First-principles data

When F on strained Si(111) (ε = +2%) is calculated with our DFT code (LDA), the grafting energy is -0.854 eV per site and the ionisation potential is 6.51 eV.
We ran our DFT code (LDA) on a 2:1 CN:As mixed monolayer on the carbon face of cubic (3C) SiC(111) strained by −0.5% and found that its grafting energy is 0.194 eV per site, its ionisation potential is 10.0 eV and its electron affinity is 8.72 eV.
We ran PBEsol on the 1:1:1 Br/Cl/NC-terminated Si(111) surface and found that its grafting energy is -0.530 eV per site.
When the 1:1:1 As/CF3/P-terminated Si(111) surface (ε = −0.5%) is calculated with VASP (PBE), the grafting energy is -0.00468 eV per site, the ionisation potential is 5.96 eV and the electron affinity is 5.44 eV.
We ran PBEsol on diamond (111) with mixed Cl/F/H termination (1/3 ML each) under +1% strain and found that its grafting energy is 0.837 eV per site.
When the −1% strained C-terminated 3C-SiC(111) surface functionalized with ⅔ CN and ⅓ CH3 is calculated with VASP (PBE), the grafting energy is 1.02 eV per site, the ionisation potential is 9.42 eV and the electron affinity is 8.14 eV.
We ran our DFT code (LDA) on Si(111) with mixed Br/N/OH termination (1/3 ML each) under +2.5% strain and found that its grafting energy is 0.347 eV per site, its ionisation potential is 5.12 eV and its electron affinity is 4.81 eV.
We ran VASP (PBE) on the C-terminated 3C-SiC(111) surface functionalized with ⅔ NC and ⅓ P and found that its grafting energy is 0.773 eV per site, its ionisation potential is 9.76 eV and its electron affinity is 8.41 eV.
We ran our DFT code (LDA) on zinc-blende SiC(111) (Si face, θ_Cl = ⅔ ML, θ_F = ⅓ ML) under an applied strain of +2.5% and found that its grafting energy is -0.850 eV per site and its electron affinity is 5.86 eV.
When ⅔ H + ⅓ SH on Si(111) at −2.3% strain is calculated with our DFT code (LDA), the grafting energy is -0.167 eV per site, the ionisation potential is 4.73 eV and the electron affinity is 4.51 eV.
When ⅓ Br + ⅓ CH3 + ⅓ H on Si(111) at −2% strain is calculated with PBEsol, the grafting energy is -0.162 eV per site.
We ran VASP (PBE) on ⅔ CH3 + ⅓ NH2 on Ge(111) at +0.5% strain and found that its grafting energy is 0.443 eV per site.
When ⅓ H + ⅓ NC + ⅓ SiH3 on the C face of 3C-SiC(111) at +2.2% strain is calculated with PBEsol, the grafting energy is 0.355 eV per site.
When Si-face 3C-SiC(111) terminated with 2/3 H and 1/3 NH2 is calculated with our DFT code (LDA), the grafting energy is -0.158 eV per site, the ionisation potential is 4.93 eV and the electron affinity is 3.62 eV.
We ran PBEsol on ⅔ OH + ⅓ F on diamond (111) at +1% strain and found that its grafting energy is 1.08 eV per site.
When ⅓ CF3 + ⅓ CH3 + ⅓ P on Si(111) at −0.5% strain is calculated with VASP (PBE), the grafting energy is 0.276 eV per site, the ionisation potential is 5.29 eV and the electron affinity is 4.77 eV.